## Hf5Sn3Se (P63/mcm)
r²SCAN results
average QTAIM atomic volume of Hf: 16.5 Å^3
average QTAIM atomic volume of Sn: 27.9 Å^3
average QTAIM atomic volume of Se: 21.3 Å^3

## Pd2AuZn (Fm-3m, cubic)
r²SCAN results
average QTAIM atomic volume of Pd: 16.0 Å^3
average QTAIM atomic volume of Au: 17.6 Å^3
average QTAIM atomic volume of Zn: 11.6 Å^3

## Sr2(SO3)(SO4) (Cm)
r²SCAN results
average QTAIM atomic volume of Sr: 17.5 Å^3
average QTAIM atomic volume of S: 8.5 Å^3
average QTAIM atomic volume of O: 16.1 Å^3

## Zr2TiNi3PdAs4 (Pm, monoclinic)
r²SCAN results
average QTAIM atomic volume of Zr: 13.5 Å^3
average QTAIM atomic volume of Ti: 10.6 Å^3
average QTAIM atomic volume of Ni: 12.9 Å^3
average QTAIM atomic volume of Pd: 17.8 Å^3
average QTAIM atomic volume of As: 20.5 Å^3

## Rb4AuOBr (I4mm)
r²SCAN+rVV10 results
average QTAIM atomic volume of Rb: 29.2 Å^3
average QTAIM atomic volume of Au: 54.0 Å^3
average QTAIM atomic volume of O: 19.3 Å^3
average QTAIM atomic volume of Br: 49.7 Å^3

## YMgRh4 (F-43m)
r²SCAN results
average QTAIM atomic volume of Y: 14.3 Å^3
average QTAIM atomic volume of Mg: 6.2 Å^3
average QTAIM atomic volume of Rh: 20.0 Å^3

## Hf4ZnAlC2 (P-6m2)
r²SCAN results
average QTAIM atomic volume of Hf: 14.1 Å^3
average QTAIM atomic volume of Zn: 23.3 Å^3
average QTAIM atomic volume of Al: 24.1 Å^3
average QTAIM atomic volume of C: 13.8 Å^3

## Th(SeO3)(SeO4) (P21/c, monoclinic)
r²SCAN results
average QTAIM atomic volume of Th: 17.0 Å^3
average QTAIM atomic volume of Se: 12.1 Å^3
average QTAIM atomic volume of O: 14.8 Å^3

## Zr6IrIn2 (P-62m, hexagonal)
r²SCAN results
average QTAIM atomic volume of Zr: 18.6 Å^3
average QTAIM atomic volume of Ir: 28.6 Å^3
average QTAIM atomic volume of In: 29.6 Å^3

## NiPt2Ag (R-3m, rhombohedral)
r²SCAN results
average QTAIM atomic volume of Ni: 10.4 Å^3
average QTAIM atomic volume of Pt: 16.9 Å^3
average QTAIM atomic volume of Ag: 14.9 Å^3

## CaRh2GaSn (P4/nmm, tetragonal)
r²SCAN results
average QTAIM atomic volume of Ca: 14.0 Å^3
average QTAIM atomic volume of Rh: 23.3 Å^3
average QTAIM atomic volume of Ga: 15.8 Å^3
average QTAIM atomic volume of Sn: 21.6 Å^3

## LiTl5Br6 (C2/m, monoclinic)
r²SCAN+rVV10 results
average QTAIM atomic volume of Li: 4.3 Å^3
average QTAIM atomic volume of Tl: 32.2 Å^3
average QTAIM atomic volume of Br: 37.7 Å^3